Computed values

Compound  Symmetry  Method  Result
YTi6Ge4  R-3m, #166  DFT-r2SCAN  net moment 0.56 μB per atom
HfTi3As4  P3m1, #156  DFT-r2SCAN  wavelength (dip in reflectance) 460 nm; reflectance (dip in reflectance) 42 %
V2PtGa  P4/mmm, #123  DFT-r2SCAN  colour CIELAB (L*) 79; colour CIELAB (a*) 2; colour CIELAB (b*) 3; colour CIELAB (C*) 3
Ti3AgN  Cmcm, #63  DFT-r2SCAN  plasma frequency 2.89 eV; rms Fermi velocity 2.42 ×10⁵ m/s; resistivity times mean free path 15.0 ×10⁻¹⁶ Ω m²; lowest plasma frequency 2.20 eV; highest plasma frequency 3.28 eV; resistivity times mean free path along best axis 11.9 ×10⁻¹⁶ Ω m²